First-principles data

We ran r²SCAN+rVV10 on SrCuNiZn2 in Cmcm and found that its electronic density of states near the Fermi level (within about 0.2 eV) is 0.495 states/eV per atom.
When Ca2MgO3 in No. 71 (under 4.5 GPa) is calculated with r²SCAN+D4 (remark: without LO-TO splitting), the highest optical phonon frequency at Γ is 502 cm⁻¹.
We ran HSE06 hybrid DFT on NiSnF6 in No. 148 (uniaxial strain ∥ [0001]: -3%, transverse dimensions constant) and found that its ⟨d_NN⟩ is 1.970 Å, its shortest Sn–neighbor distance in the first coordination shell is 1.966 Å and its longest Sn bond length in the first coordination shell is 1.966 Å.
We ran optPBE-vdW on L10 NiFe in P4/mmm (-1.5% uniaxial strain along [100]) and found that its net magnetization is 1.61 Bohr magnetons per atom. Measurements on unstrained Fe0.5Ni0.5 (alloy, Fm-3m) find a saturation moment per atom of 1.56 μB (single crystal, 300 K, disordered, volume magnetization).
When KScTe2 in R-3m is calculated with SevenNet-0+D3(BJ) (machine-learned potential), the Hill shear modulus is 13.92 GPa, the Hill-averaged Young's modulus is 36.72 GPa, the elastic stiffness constant C11 is 53.12 GPa, the elastic stiffness constant C12 is 21.31 GPa, the elastic stiffness constant C13 is 26.48 GPa and the elastic stiffness constant C33 is 49.36 GPa.
We ran HSE06 hybrid DFT on In2Al3P5 in No. 119 (under 1 GPa) and found that its ΔV/V_0 is -1.186 %.
We ran r²SCAN+D4 on rhombohedral Bi (biaxially strained by -0.8% in the (11-20) plane) and found that its electronic density of states near the Fermi level (within about 0.2 eV) is 0.075 states/eV per atom.
When HfNbNi in No. 46 is calculated with r2SCAN meta-GGA, the electronic density of states near the Fermi level (within about 0.2 eV) is 0.967 states/eV per atom, the direction-averaged ω_p is 3.517 eV and the product of resistivity and electron mean free path, averaged over directions is 12.54 10⁻¹⁶ Ω m².
When Sr4Br7Cl in No. 6 is calculated with PET-OMAD-S+D3(BJ) (machine-learned potential), the shear sound speed (polycrystalline) is 1.597 km/s and the θ_D^el is 168.4 K.
When Rh3CuGa2 in No. 164 is calculated with r2SCAN meta-GGA, the heat of formation is -0.56 eV atom⁻¹.
When BSi2As in I-42d is calculated with r2SCAN meta-GGA, the heat of formation is -0.10 eV atom⁻¹.
We ran PET-OMat-S (machine-learned potential) on Y4Ru3In in No. 123 and found that its elastic stiffness constant C44 is 37.39 GPa, its Poisson's ratio (Hill) is 0.322, its longitudinal wave velocity of the polycrystalline aggregate is 4.386 km/s, its shear sound speed (polycrystalline) is 2.248 km/s and its θ_D^el is 270.2 K.
We ran r²SCAN+SOC on LaRh2GaGe in I4mm and found that its computed band-gap energy is 0.00 eV.
When BaSrAsI in No. 160 ((11-20)-plane biaxial strain: +1.6%, cell clamped out of plane) is calculated with DFT (PBEsol), the energy difference ΔE with respect to the unstrained lattice is 3.359 meV atom⁻¹ and the average in-plane stress (σ_xx + σ_yy)/2 (tensile > 0) is 0.959 GPa.
When CaLuS2 in P63/mmc is calculated with DFT (PBEsol), the resistivity ρ at 300 K is 23.5 μΩ·cm.
When Pd3Ge in No. 140 is calculated with vdW-DF-cx (remark: doubtful: it includes the strain energy of another functional's geometry), the heat of formation is -0.42 eV atom⁻¹.